Simulation summary

Task: estimate the DFT-HSE06 result for a Sb-for-S substitution (Sb_S) in cubic zinc sulfide.
Answer: luminescence band width at 300 K for capture of an electron by the defect with charge 0 0.39 eV